Simulation summary

When the (001) surface of Sn-containing Si at +3% strain and a relative As chemical potential of −0.2 eV is calculated with r2SCAN, the surface energy is 0.723 J/m², the clearing potential is -0.908 eV, the mean surface stress is 2.01 N/m, the distance to a phase boundary is 0.65 eV and the segregation energy is -0.488 eV.
We ran r²SCAN on Ge-containing Si(001) in equilibrium with a reservoir of Cl at Δμ = −0.45 eV and found that its surface energy is 0.859 J/m², its clearing potential is -0.996 eV, its distance to a phase boundary is 0.55 eV and its segregation energy is -0.0340 eV.